Mn₂Pt₂Al (I4/mmm) by r2SCAN meta-GGA => E_form -0.74 eV atom⁻¹
MnSiO₂(OH)₂ (P4₂cm) by DFT (PBE) => site magnetic moment (max.) 3.92 Bohr magnetons, magnetisation μ_0M 0.00 T, energetic preference for ferromagnetism over the lowest-lying alternative ordering -24 meV per magnetic atom
U₃ON₂S₃ (Pmmn) by r2SCAN+rVV10 => average volume per atom 15.9 Å³/atom
YbHfRe₄ (P3̄m1) by r2SCAN meta-GGA => magnetization M 0.00 μB per atom
CdGa₂GeN₄ (Pmn2₁) by r2SCANh => magnetization M 0.00 μB per atom
Gd2Ir3Si5 (Ibam) by r2SCAN meta-GGA => site magnetic moment (max.) 7.05 Bohr magnetons, magnetisation μ_0M 0.00 T, absolute spin polarisation at the Fermi level 0.0 %, energetic preference for ferromagnetism over the lowest-lying alternative ordering -6 meV per magnetic atom
Cs₂PtBr₅ (P4/mmm) by r2SCAN+rVV10 => E_form -1.26 eV atom⁻¹
Ho5Tl3 (C2/m) by PBEsol with the coupling to phonons => linear specific heat coefficient 34.65 mJ/(mol K²)
K₂NaLiO₂ (Ibam) by r2SCAN meta-GGA => E_form -1.39 eV atom⁻¹
Sr(N3)2 (Fddd) by r2SCAN meta-GGA => density 2.73 g/cm^3, formation energy with respect to competing phases 60 meV/atom, cohesive energy 4.59 eV atom⁻¹; vs observed: density = 2.73 g/cm³
Ti2NbAl (Fm-3m) by r2SCAN meta-GGA => magnetization M 0.00 μB per atom
BaOs₂Ir₄P₂ (P4/mmm) by r2SCAN meta-GGA => density 14.43 g/cm^3, cohesive energy 6.44 eV atom⁻¹, density of states at the Fermi level 0.44 per eV per atom